Computed values

Formula	Case	Method	Remark	Lower limit of log10 of the uptake rate on Ru(0001) over that on SiOCH (250 °C)	Upper limit of log10 of the uptake rate on Ru(0001) over that on SiOCH (250 °C)
clean Ru(0001) vs. SiOCH modelled as methylated a-SiO2 with 2.8 Si-CH3/nm² and 1.4 OH/nm²	initial uptake of tricarbonyl(trimethylenemethane)ruthenium after the inhibitor C6H6 (100 Pa; a layer with a one-molecule gap in each cell wherever it stays), partial pressure of the precursor: 10 Pa	transition-state theory on r²SCAN+rVV10 (no better than guessing on published processes)	this method missed its lab check on sticking probabilities; first steps on ideal surfaces, not a film's selectivity; one patch of a glass that a learned potential made; the limits are for a further step that takes 1 s or no time; the slab may have a lower form; this approach missed its lab check on selectivity; uptake on Ru(0001) may be too high; uptake on SiOCH may be too low	9.7	11.1